Simulation summary

At the r2SCAN+U level, tetragonal MnPaSi2O8 (I-4m2) shows a formation enthalpy of -2.98 eV/atom. According to r²SCAN, orthorhombic Ba2Ni3Ge2 (Pmma) has an ε′(633 nm) of -1.7 and an ε″(633 nm) of 14. According to r²SCAN, tetragonal LaIr4Sn6 (I-42m) has a Drude plasma frequency of 2.82 eV, an RMS Fermi velocity of 4.61 ×10⁵ m/s, a bulk resistivity × electron mean free path of 32.7 ×10⁻¹⁶ Ω m², a minimum unscreened plasma frequency of 1.31 eV, a largest principal plasma frequency of 3.33 eV and a figure of merit ρλ along the optimal transport axis of 24.1 ×10⁻¹⁶ Ω m². According to r²SCAN, Ag3In2SbSe6 (P-3m1) has an interband part of Im ε(ω) at a photon energy of 3 eV of 25 and an interband part of Im ε(ω) at a photon energy of 5 eV of 8.0. At the r2SCAN+rVV10 level, C30H20Cd3N14S12 (P-1) shows an elastic shear modulus of 6.3 GPa, a Young's modulus of 16.5 GPa, a Poisson's coefficient ν of 0.30, a calculated density of 2.02 g/cm3, a bulk modulus (K) of 13.5 GPa and a universal anisotropy of 1.6. According to r2SCAN shifted to the HSE06 gap, monoclinic K2Mg3H8 (C2/m) has an absorption threshold for vertical transitions at α = 1 μm⁻¹ of 5.11 eV, a calculated onset energy in excess of the band gap Eg of 0.69 eV, an absorption threshold for vertical transitions at α = 10 μm⁻¹ of 5.51 eV, an optical absorption coefficient for vertical transitions at a wavelength of 589 nm of 0.00 per μm and a maximum theoretical PV efficiency for a 0.5-micrometer-thick absorber (direct absorption only) of 0.0 %. According to r2SCAN+rVV10 shifted to the HSE06 gap, Cs2RbRhO2 (Pnnm) has a refractive index in the long-wavelength limit of 2.07, an electronic part of the relative permittivity (εel) of 4.29, a n(589 nm) of 2.23, a long-wavelength birefringence of 0.098, a birefringence Δn at 589 nm of 0.144 and an absorption threshold for vertical transitions at α = 1 μm⁻¹ of 2.73 eV. At the r²SCAN level, orthorhombic Sr2NiSi (Amm2) shows a (ρλ)_max (worst transport axis) of 126 ×10⁻¹⁶ Ω m².